| Crystal | Symmetry | Case | Method | ΔEf [eV per atom] | experiment |
|---|---|---|---|---|---|
| ordered GdBr₀.₅Cl₁.₅ | P3m1 | - | r2SCAN+rVV10 | -2.31 | - |
| Ra₂CrWO₆ | I4/mmm | - | r2SCAN+U+rVV10 | -2.68 | - |
| CuPd₄O₅ | Pm | - | r2SCAN | -0.62 | - |
| Ta₃Re₂C₃ | I4/mmm | - | r2SCAN | -0.57 | - |
| ErRh2Cd | Fm-3m | - | PBE | -0.58 | - |
| nickel(II) titanate (NiTiO₃) | Imm2 | - | r2SCAN+U | -2.40 | NiTiO3 (R-3): formation enthalpy -1201 kJ/mol (298 K) |
| KBi2CuS4 | Cmc21 | - | r2SCAN+rVV10 | -0.66 | - |
| Ba2La3As4 | P-3m1 | - | r2SCAN | -1.57 | - |
| V₄IrPtB₄ | Pmmm | spin-restricted | r2SCAN | -0.73 | - |
| KSrTiOsO₆ | F4̄3m | - | r2SCAN+U | -2.50 | - |
| U3Pt2Si4 | P-62m | no spin | r2SCAN | -0.55 | - |
| GeSb₃AsTe₄ | P3m1 | - | r2SCAN+rVV10 | -0.06 | - |
| Ho₂Cu₃AgSi₄ | P4̄m2 | - | r2SCAN | -0.55 | - |
| tungsten(VI) oxide (WO₃) | I4/mcm | - | r2SCAN | -2.25 | WO3 (P21/c): formation enthalpy -200.84 kcal/mol (298 K, yellow form) |
| ScZnSi | I4̄m2 | spin-restricted | r2SCAN | -0.50 | - |
| Sr5H4Br6 | C2/m | no spin | PBE | -1.48 | - |
| Ba₂LaNbO₆ | Fm3̄m | - | r2SCAN | -3.27 | - |
| Sr₂ZnSb₂ | Ibam | - | r2SCAN+rVV10 | -1.02 | - |
| ordered Cs₀.₅Na₁.₅Se | R3̄m | - | r2SCAN | -1.22 | - |
| LuCoF₆ | P1̄ | - | r2SCAN+U | -3.22 | - |
| CsAsTeO₆ | P6₃22 | - | r2SCAN | -1.40 | - |
| RhTaO₄ | I4₁md | - | r2SCAN | -2.19 | - |
| Rb₄CO₂(C₂O₄)₂ | Amm2 | - | r2SCAN | -1.60 | - |
| hafnium trichloride (HfCl₃) | Pmmn | - | r2SCAN+rVV10 | -2.02 | HfCl3 (phase not stated): formation enthalpy -195 kcal/mol (298 K) |